| formula | space group | case | theory | remark | result |
|---|---|---|---|---|---|
| monoclinic In2GeHfO7 | Cm | -1.5% biaxial strain in the (001) plane | DFT (PBEsol) | - | longest Ge bond length in the first coordination shell 1.787 Å; strain component in the direction normal to (001) 1.607 % |
| monoclinic Pt8GeSi7 | Cm | +0.5% biaxial strain in the (010) plane | DFT (PBE) | - | longest Ge bond length in the first coordination shell 2.939 Å; strain component in the direction normal to (010) -0.533 % |
| GeSiO4 | Ima2 | - | DFT (PBE) | - | longest Ge bond length in the first coordination shell 1.748 Å |
| monoclinic NiPtRu2Ge4 | Pm | +1.6% biaxial strain in the (001) plane | DFT (PBE) | - | longest Ge bond length in the first coordination shell 2.945 Å; strain component in the direction normal to (001) -1.544 % |
| monoclinic SnGe4SiN8 | Pm | -1.6% uniaxial strain along [100] | DFT (PBEsol) | - | longest Ge bond length in the first coordination shell 1.893 Å; average transverse strain 0.421 % |
| orthorhombic W3GeSi5 | Fmm2 | at 7.5 GPa | DFT (PBEsol) | - | longest Ge bond length in the first coordination shell 2.625 Å; ΔV/V -3.074 % |
| Si3GeSn2 | Imm2 | +1% biaxial strain in the (001) plane | DFT (PBEsol) | - | longest Ge bond length in the first coordination shell 2.616 Å; strain component in the direction normal to (001) -0.884 % |
| orthorhombic Mo10Ge3Si3 | Fmm2 | -0.8% uniaxial strain along [100] | DFT (PBE) | - | longest Ge bond length in the first coordination shell 2.832 Å; average transverse strain 0.193 % |
| Ni2GeSi | Pmn21 | -1.2% uniaxial strain along [001] | DFT (PBE) | - | longest Ge bond length in the first coordination shell 2.781 Å; average transverse strain 0.368 % |
| Co8Si3Ge | Pm | -1% uniaxial strain along [010] | DFT (PBEsol) | - | longest Ge bond length in the first coordination shell 2.554 Å; average transverse strain 0.334 % |
| orthorhombic SnGeHf2O8 | Cmm2 | at 6 GPa | DFT (PBE) | - | longest Ge bond length in the first coordination shell 1.936 Å; ΔV/V -2.786 % |
| monoclinic SnMg2GeO6 | Cm | -1.5% biaxial strain in the (100) plane | DFT (PBEsol) | - | longest Ge bond length in the first coordination shell 1.852 Å; strain component in the direction normal to (100) 1.596 % |
| monoclinic Ge9Si2C5 | Pm | at 4 GPa | DFT (PBEsol) | doubtful | longest Ge bond length in the first coordination shell 3.000 Å |
| monoclinic NiCoGeSi | P21 | -1% biaxial strain in the (001) plane | DFT (PBE) | - | longest Ge bond length in the first coordination shell 2.861 Å; strain component in the direction normal to (001) 1.170 % |
| monoclinic GeSi2 | Cm | -0.75% biaxial strain in the (001) plane | DFT (PBEsol) | - | longest Ge bond length in the first coordination shell 2.439 Å; strain component in the direction normal to (001) 0.558 % |
| orthorhombic TiHfGe2 | Pmma | - | DFT (PBEsol) | - | longest Ge bond length in the first coordination shell 3.093 Å |
| monoclinic SnGe3S4 | Pm | -1% uniaxial strain along [100] | DFT (PBEsol) | - | longest Ge bond length in the first coordination shell 3.024 Å; average transverse strain 0.245 % |
| monoclinic GeSi5 | Cm | +2.4% biaxial strain in the (001) plane | r2SCAN meta-GGA | - | longest Ge bond length in the first coordination shell 2.451 Å; strain component in the direction normal to (001) -1.091 % |
| GeSi3O8 | Cmmm | +0.5% biaxial strain in the (001) plane | DFT (PBEsol) | - | longest Ge bond length in the first coordination shell 1.908 Å; strain component in the direction normal to (001) -0.274 % |
| Pt2PdNiGe4 | Pm | at 1.5 GPa | DFT (PBE) | - | longest Ge bond length in the first coordination shell 2.924 Å; ΔV/V -1.074 % |
| Si4C3Ge | Amm2 | - | r2SCAN meta-GGA | - | longest Ge bond length in the first coordination shell 2.222 Å |
| triclinic SiGe | P1 | at 5 GPa | DFT (PBE) | - | longest Ge bond length in the first coordination shell 2.475 Å; ΔV/V -6.207 % |
| monoclinic PbGeO2 | Cm | at 8 GPa | rev-vdW-DF2 | - | longest Ge bond length in the first coordination shell 1.976 Å; ΔV/V -15.48 % |
| monoclinic SnCd2Li4GeS8 | Pm | at 1 GPa | r2SCAN meta-GGA | - | longest Ge bond length in the first coordination shell 2.225 Å; ΔV/V -2.307 % |